Calculated properties

- HfPtCuIn(110) (F4̄3m), d_slab = 6.8 Å: PET-OMat-S (machine-learned potential) surface energy 1.32 J/m²
- Ta₄WC₂N₃ (P3m1), point defect V_N× (site 1 of 3), supercell size: 40 atoms, reference: pure elements: BEEF-vdW (remark: doubtful: it includes the strain energy of another functional's geometry) formation energy 3.88 eV
- TiBiSe₂ (P6̄m2): HSE06 density of states within about 0.2 eV of the Fermi level 0.207 states/eV per atom, largest spin moment on one atom 0.759 μB
- GeSiO₄(010) (Cmmm), d_slab = 9.2 Å: HSE06 calculated band gap 4.10 eV
- Mn2GeS4 (Fd-3m): r2SCAN lattice constant a 10.28 Å
- MoRuGe (P-6m2), (11-20) surface, 6.3 Å film: rev-vdW-DF2 density of states within about 0.2 eV of the Fermi level 0.832 states/eV per atom
- Pd4Co3CuO8 (R-3m): CHGNet 0.3.0 (machine-learned potential) elastic constant C44 12.95 GPa, highest zone-centre vibration of the computed cell 460.3 cm⁻¹, energy of mixing from PdCoO2 and PdCuO2 in the R-3m structure -7.772 meV/atom, Poisson's ratio (Hill average) 0.422, longitudinal speed of sound in a polycrystal 5.092 km/s, transverse speed of sound in a polycrystal 1.871 km/s
- SnO₂ (Pnma), point defect V_Sn× (site 2 of 2), 48-atom cell, O-rich growth conditions: HSE06 (remark: doubtful: it includes the strain energy of another functional's geometry) formation energy 7.65 eV